Calculations on a V_Re× center in hexagonal close-packed Re (36-atom cell, chemical potentials of the pure elements) with TPSS (remark: doubtful: it includes the strain energy of another functional's geometry) yield a formation enthalpy of 4.11 eV.
With DFT-PBEsol, we obtain for a V_Se× center (site 5 of 6) in triclinic InGaAl₂Se₆ (space group P1, #1) (30-atom cell, chemical potentials of the pure elements) (remark: doubtful) a formation enthalpy of 3.45 eV.
With rSCAN, we obtain for a Taᵢ× center in tetragonal Li₂BaTa₂O₇ (space group I4/mmm, #139) (24-atom cell, chemical potentials of the pure elements) (remark: doubtful: it includes the strain energy of another functional's geometry) a formation enthalpy of 3.08 eV.
Calculations on a V_Mo× center in orthorhombic WMoN₂ (space group Pmm2, #25) (32-atom cell, chemical potentials of the pure elements) with DFT-PBE (remark: doubtful: it includes the strain energy of another functional's geometry) yield a formation enthalpy of -1.98 eV.
With DFT-r2SCAN, we obtain for a V_Cd× center in rhombohedral CdHgS₂ (space group R3m, #160) (28-atom cell, chemical potentials of the pure elements) a formation enthalpy of 4.19 eV.
Calculations on a V_O× center (next to 1 Ga and 1 Ta) in tetragonal Ba₂GaTaO₆ (space group P4/mmm, #123) (30-atom cell, chemical potentials of the pure elements) with DFT-PBE (remark: doubtful: it includes the strain energy of another functional's geometry) yield a formation enthalpy of 5.39 eV.
Calculations on an Al_In× center (site 2 of 2) in triclinic InAl₂Sb₃ (space group P1, #1) (24-atom cell, chemical potentials of the pure elements) with SCAN (remark: doubtful: it includes the strain energy of another functional's geometry) yield a formation enthalpy of -0.04 eV.
With DFT-PBEsol, we obtain for a V_O× center in rutile SnO₂ (24-site supercell, μ_Sn at the Sn-rich limit) a formation enthalpy of 1.49 eV.
Calculations on a V_Ge× center (site 4 of 5) in monoclinic Ge₅SiN₈ (space group Pm, #6) (28-atom cell, chemical potentials of the pure elements) with DFT (LDA) (remark: doubtful: it includes the strain energy of another functional's geometry) yield a formation enthalpy of 9.85 eV.
With DFT-PBEsol, we obtain for a V_Rh× center in orthorhombic RhAl₅ (space group Amm2, #38) (36-site supercell, μ_Rh at the Rh-rich limit) a formation enthalpy of 2.70 eV.
With DFT-PBEsol, we obtain for a V_Nb× center (next to 12 Co and 4 Nb) in tetragonal TiNb₃Co₈ (space group P4̄m2, #115) (24-atom cell, chemical potentials of the pure elements) a formation enthalpy of 2.43 eV.
Calculations on a V_In× center (site 2 of 2) in monoclinic In₂GaAl₃N₆ (space group Cm, #8) (36-atom cell, chemical potentials of the pure elements) with DFT-PBEsol yield a formation enthalpy of 6.02 eV.